- self-trapped holes (a peroxide at charge +2) in amorphous In-Ga oxide (In:Ga = 1:5), on atoms within a few Å of an O site at the top of the valence band, originally bonded to Ga at 1.77 Å, Ga at 1.78 Å: HISS (remark: a learned potential made the glass; not checked against measurements, and a related check on crystals missed; a single hole may be bound too weakly; one site in one model) (2+/+) double donor level below the conduction band 2.16 eV, (+/0) donor level below the conduction band 2.81 eV, (2+/+) double donor level above the valence band 1.97 eV, (+/0) donor level above the valence band 1.32 eV
- perovskite SrTiO3 with 2 Sr replaced by Na and 2 Ti by Ta in a supercell of 8 formula units, single SQS realization, stress-free, space group Cm, pseudocubic a ≤ b ≤ c, single-domain, 0 K, fixed-strain (clamped) response: r2SCAN+rVV10 with PBEsol's Born charges and ε∞ (remark: this method missed its lab check; a very soft mode makes the permittivity uncertain along one axis; the cell is polar, so this may be a frozen ferroelectric's response; its force constants are noisier than usual; omits the quantum motion that keeps real SrTiO3 non-polar) average static dielectric constant 90.5, static dielectric constant ε0 in the a direction 66.2, static dielectric constant along b 103, static permittivity parallel to the c axis 103
- diamond-cubic Ge, Au substitutional (Au(Ge)), at the measured lattice, charge 0, spin 1/2, about Cs symmetry, nucleus: Ge with 4 Ge at 2.44 to 2.45 Å, 4.0 Å from the atom with the most spin, mean of 2 alike: r2SCAN on HSE06 geometries (remark: sensitive to the k-mesh; the isotropic part lacks core polarization) a_iso(⁷³Ge) -5.02 MHz, ⁷³Ge anisotropic hf coupling A_aniso (A∥ = A_iso + 2A_aniso) -1.06 MHz
- N3Nb4 in I4/mmm, Pd diffusing by the vacancy mechanism, Nb-substitutional, in a pair with V_Nb, rich limits at Δμi = 0 or zero vacancy formation energy, whichever is reached first, without other compounds: optB86b-vdW on r2SCAN geometries (remark: the same calculation in r2SCAN missed its lab check; diffusion in real samples may be far faster) Q with thermal equilibrium vacancies (Nb-rich limit) 5.11 eV, Q with thermal equilibrium vacancies (N-rich limit) 3.10 eV
- otherwise clean Si(001)-2×1, with its top layer of Ge, reaction AsH* → As* + H* (decomposition of an adsorbed fragment; the group's H moves to a surface Ge atom that is two bonds from its site) bridging the two atoms of one dimer (Ge and Ge), 2.36 nm² cell: RPBE//r2SCAN+rVV10 (remark: not checked against measurements; the path was followed in a higher electronic state) energy of reaction 0.47 eV
- extra hydrogen atom in an interstitial position near the boundary between Al2O3 (amorphous) and MoS2 (monolayer), 0.4 Å inside 1L MoS2 from interface #2, 1 O neighbours at charge +1, 1 Al neighbours at charge -1: HISS (remark: one site in one model; one charge is only metastable; its depth differs with its charge; the same calculation in HSE06 missed its lab check) Et − EV (+1/0, ML MoS2) 3.54 eV
- Si3H8 adsorbed on Si-terminated TaSi2(10-12) precovered with 3.9 N(CH3)2 per nm², 1.53 nm² cell: rev-vdW-DF2 (remark: an adsorbed state may be short-lived; it may split as it lands) net QTAIM charge on the adsorbate 0.00 e, change in work function due to adsorption 0.08 eV, upper end of the adsorbate's harmonic vibrational spectrum 2159 cm^-1
- Mo in Im-3m, Be diffusing by the vacancy mechanism, substituting for Mo, as a complex with a vacant Mo site: RPBE on r2SCAN geometries (remark: the same calculation in r2SCAN missed its lab check on differences between solutes) Ea for diffusion, equilibrium cv 3.95 eV, Ea for diffusion at constant cv 1.16 eV
- gaseous PbOF2, name: difluorooxolead: G0W0@ωB97X-D3(BJ)//ωB97X-D3(BJ) (remark: not checked against measurements) electron binding energy of occupied level 2, numbered downward from the highest with degenerate levels taken together 13.7 eV, electron binding energy of occupied level 3, numbered downward from the highest with degenerate levels taken together 14.5 eV, electron binding energy of occupied level 4, numbered downward from the highest with degenerate levels taken together 14.8 eV, electron binding energy of occupied level 5, numbered downward from the highest with degenerate levels taken together 15.3 eV, electron binding energy of occupied level 6, numbered downward from the highest with degenerate levels taken together 18.6 eV, electron binding energy of occupied level 7, numbered downward from the highest with degenerate levels taken together 28.4 eV
- the reaction H2* → 2 H* on Ni/Si-terminated NiSi(010) (axes b < a < c): rev-vdW-DF2 dTS(H–H) of the breaking bond 1.38 angstrom, absolute value of the transition-state imaginary frequency, frozen slab 795 cm^-1, net charge on the adsorbate at the saddle point (Bader partitioning) -0.20 e, ΔE_ZPE‡ for the forward reaction -0.09 eV
- non-crystalline Ga-Zn oxide of metal composition Ga:Zn = 2:1, 14 non-hydroxyl O atoms (those within 4 Å of the defect) at interstitial H (charge -1; as a hydroxyl; nearest metals Ga at 2.4 Å, Ga at 2.4 Å, Ga at 2.7 Å, Zn at 2.8 Å and Ga at 3.1 Å): DFT (r2SCAN) (remark: not checked against measurements; a learned potential made the glass; metals trap two of the electrons; includes a lasting rearrangement of the glass; without the cell's charged background, about 0.2 eV higher per unit of positive charge) site-averaged initial-state O 1s CLBE shift relative to the same sites without the defect 0.08 eV
- Pt2Si in I4/mmm, freestanding NW (wire axis ∥ [100], D = 1.09 nm), Pt16Si8 per period, 24 atoms in total: RPBE on rescaled r2SCAN geometries electronic density of states at the Fermi energy, N(EF) 0.596 states/(eV atom)
- HF2⁻-induced Si–C bond scission in Si(CH3)(OH)2–CH3 (low-k OSG cluster model) in aqueous solution, extra explicit waters: 3, etchant: 1 M, mechanism: associative: ωB97M-V/SMD//B3LYP-D4 (remark: this method missed its lab check) electronic energy change on forming the reactant complex from the isolated reactants -47.4 kJ mol⁻¹, ΔE_elec of TS1 (Si-F formation) vs. separated reactants 7.0 kJ mol⁻¹, electronic energy of the adduct intermediate relative to the separated reactants -1.3 kJ mol⁻¹, electronic energy ΔEel of the second TS (H transfer with rupture of the Si–C bond) referenced to the infinitely separated reactants 92.4 kJ mol⁻¹, relative electronic energy of the product complex (separated reactants set to zero) -152.6 kJ mol⁻¹
- cristobalite-like GeSe2 in I-42d, Cu on Ge's site: DD-RSH-CAM (remark: less sure for a partly filled d or f shell; a charge may not be stable; this method missed its lab check) (3+/2+) triple donor level above the valence band 0.30 eV, (3+/2+) triple donor level below the conduction band 2.56 eV
- gas-phase dissociative electron attachment e⁻ + MnCp(CO)(NH3) → MnCp(CO)⁻ + NH3: PBE0-D3(BJ)//ωB97X-D3(BJ) (remark: not checked against measurements; a ground state's spin is unsure) thermochemical onset at 0 K -0.16 eV
- a single Cl adatom on Au(100): transition-state theory on RPBE with r2SCAN+rVV10's prefactor (remark: the same calculation in r2SCAN+rVV10 missed its lab check on barriers; only a scale, as the barrier is under 3 kT) per-path rate constant for hopping in the lowest-barrier direction at 400 °C 2.1e+11 s⁻¹
- a single Bi adatom at a B step (with a triangular microfacet) of Hf(0001): transition-state theory on PBEsol (remark: the same calculation in r2SCAN+rVV10 missed its lab check on barriers; only a scale, as the barrier is under 3 kT) hop frequency per pathway on the terrace at 250 °C 8.8e+10 s⁻¹, hop frequency per pathway on the terrace at 400 °C 1.5e+11 s⁻¹
- InN in P63mc, WZ, (0001)[1-100] shear loading, other σij = 0: DFT (r2SCAN) smallest indium–nitrogen separation at maximum stress between atoms that were neighbours at zero strain 2.13 angstrom, maximum In–N bond length at peak stress (bonds as defined in the unstrained crystal) 2.25 angstrom
- bare a-HfO2 surface, O atom (in CH3O; bonded to C, and to Hf of the surface) of reacted MeOH (split into CH3O (on Hf) and H (on O)), adsorbate coverage of 0.84 per nm²: PBEsol ΔSCF on r2SCAN+rVV10 geometries (remark: its lab check passed, but had no case like this; one small patch, and a learned potential made the glass; other products may be lower) O 1s BE (vs. E_vac of the adsorbate-free surface, one-point calibration to experiment) 536.18 eV, O 1s CLS relative to the substrate component 0.41 eV
- wurtzite GaN in P63mc, Mn on Ga's site next to P on N's site, charge 0, C3v symmetry, local vibrational mode: the 2nd highest of 2, 2-fold degenerate, in a phonon gap: HSE06 at r2SCAN's lattice (remark: its lab check passed, but had no case like this) harmonic frequency 442 cm^-1
- orthorhombic Sb2Se3 in Pnma, Al interstitial (Al(i)): r2SCAN+rVV10 nearest-neighbour distance dNN of Al (neighbour: Se), charge +3 2.36 angstrom, nearest-neighbour distance dNN of Al (neighbour: Se), charge +1 2.37 angstrom
- amorphous SiBCN with 8% H (modelled as Si28B24N54C8H10), reaction B-C + HBr → B-Br + H-C of one molecule with one B-C bond, at one 1.57 Å bond picked as typical, with the attacked B bonded to 2 N and 1 C, and the leaving C to 2 B and 2 Si at angles of 108°, 113° and 114° to the bond, in the product: r2SCAN+rVV10 (remark: the glass is a bond-switching model) Bader charge on the attacked B atom 2.12 e, Bader charge q(C) of the leaving atom -2.09 e, Bader charge on the Br atom of the molecule -0.60 e, Bader effective charge of the H atom that undergoes transfer -0.03 e
- GaP (F-43m) with Si on 3.12% of the Ga sites (7.7×10²⁰ cm⁻³), periodic array of neutral dopants, at the undoped r2SCAN lattice, no spin-orbit coupling: TASK on r2SCAN geometries (remark: the same calculation in HSE06 missed its lab check) rigid-band conductivity effective mass of the pure host at the same free-electron density 0.402 m0, unscreened ħω_p (undoped host, rigid bands, same electron concentration) 1.63 eV
- Si3N4 on the polar faces of GaN, N atom (bonded to 2 Si at 1.73 Å and 1 Ga at 1.94 Å; 2.6 Å from the defect's centre; 1.2 Å into the amorphous Si3N4 from the interface at the Ga face (0001) of GaN) at an N vacancy (charge 0; spin moment 1 μB; 3.4 Å into the amorphous Si3N4 from the interface at the Ga face (0001) of GaN) in a stack: PBEsol ΔSCF on HSE06 geometries (remark: atoms' shifts narrowly missed their lab check; one small model of the interface; the mean of any spin-split line; includes this model's interface dipole) N 1s core-level shift relative to the mean binding energy inside defect-free GaN -0.38 eV
- beta-Ga2O3, Al dopant on a Ga site neighboring a Zr dopant on a Ga site (Al(Ga)–Zr(Ga)), q = +1, 6-fold coordinated Ga site, host Ga–O bond lengths 1.94–2.07 Å: DFT (r2SCAN) (remark: such values missed their lab check, which had only other elements) initial-state chemical shift of the gallium 2p binding energy for one atom 2.8 Å from the centre of the defect, referenced to the perfect lattice 0.42 eV, initial-state Ga 2p core-level binding-energy shift relative to the perfect crystal (single atom 3.0 Å from the defect center, lower value of the 2 inequivalent sites at that distance) 0.43 eV, initial-state Ga 2p core-level shift (CLS, binding-energy scale) from pristine bulk for one atom in the shell 3.0 Å from the defect center, higher in value of the shell's 2 site classes 0.51 eV, initial-state chemical shift of the gallium 2p binding energy for one atom 4.1 Å from the centre of the defect, referenced to the perfect lattice 0.27 eV, initial-state chemical shift of the gallium 2p binding energy for one atom 4.3 Å from the centre of the defect, referenced to the perfect lattice 0.47 eV, initial-state chemical shift of the gallium 2p binding energy for one atom 4.5 Å from the centre of the defect, referenced to the perfect lattice 0.24 eV
- fivefold site on the (01-12) surface of FeF3, reaction Fe(hfac)* + 2 F* → Fe vacancy + FeF2(hfac)(g) at a top Fe atom (originally bonded to 5 F), 1.33 nm^2 surface supercell: ωB97M-V//r2SCAN+rVV10 (remark: not checked against measurements) etch product desorption energy 4.95 eV
- RuAl(110)/FE-Hf0.5Zr0.5O2(001) (Pca2_1)/RuAl(110) junction at zero bias (short circuit), 8 cation planes thick, ordered alloy, CsCl-type RuAl strained to fit the film, abrupt single-domain model, polarization counted from cubic fluorite, with 1/2 O added and 1/2 H added for each outermost cation at its top interface, polarized away from the top interface: spin-polarized r2SCAN+rVV10 on geometries relaxed without spin (remark: not checked against measurements; includes any change in the interface's reconstruction) energy change from the stoichiometric interface relative to O2 and H2 at 0 K, uncorrected -4.23 eV per OH added
- Ir(cod)Cp adsorbed on Ir(111) precovered with 1.2 (Cp) per nm², 1.61 nm² cell, cod: 1,5-cyclooctadiene: optB88-vdW//rev-vdW-DF2 (remark: the same calculation in rev-vdW-DF2 missed its lab check on clean surfaces) formation energy (against Ir(cod)Cp(g)) -1.26 eV
- ordered Hf0.5Zr0.5O2 in Cmmm, Ag dopant on a Hf site (Ag(Hf)): DD-RSH-CAM (remark: a further charge may be stable) highest stable charge state 1 e, lowest thermodynamically stable charge state -3 e
- the aqueous cleavage of the Nb-O bond of NbO(OH)2-ONbO(OH)2 (a cluster model of Nb2O5) by HF with H3O⁺, 3 further explicit waters, etchant at 1 mol/L, its parts already together, a path on which the metal first binds the new group: r2SCAN-D4/SMD//B3LYP-D4 (remark: this method missed its lab check; includes the metal's uptake of water; the metal may hold too few waters; forms with a further bridge, which can be much lower, were left out) ΔG_TS1 referenced to the separate reactants (Nb–F bond making and H transfer, T = 25 °C) -26.1 kJ mol⁻¹, ΔG(separated reactants → intermediate) at 25 °C, with the bond still intact and a new ligand other than water on the metal -78.6 kJ mol⁻¹, ΔG(isolated reactants → transition state 2) for cleavage of the Nb–O bond at 25 °C -39.9 kJ mol⁻¹, Gibbs free energy change from the separated reactants to the product complex at 25 °C -64.4 kJ mol⁻¹
- hydroxyl-terminated hexagonal La2O3(0001) with a surface OH density of 10.0 nm⁻², N atom (in C12H29N3Ta; bonded to 2 C and Ta; one of 2 alike) of the adsorbed product of the step O-H* + Ta(NtBu)(NEt2)3 → O-Ta(NtBu)(NEt2)2* + HNEt2, adsorbate coverage of 0.83 per nm²: r2SCAN ΔSCF on r2SCAN+rVV10 geometries (remark: not checked against measurements; one of several forms of this termination; the surface is metastable, as it has a lower form; the product may have lower forms) initial-state part of the N 1s shift (relative to N bonded to 2 C and Ta in gaseous Ta(NtBu)(NEt2)3) -0.77 eV
- V_P near the Al2O3/InP(001) interface with In termination, 1.9 Å into the InP from interface 2, the lower cation-terminated (001) face of InP against Al2O3, at a site bonded to 4 In: hybrid DFT (HSE06) (remark: one site in one model; the defect moves or rebonds away from this site) net spin moment, q = +2 1 μB, d(In–In), shortest across the vacancy in the +2 charge state 3.53 angstrom, peak single-atom spin from Hirshfeld population analysis, on In, in the +2 charge state 0.39 μB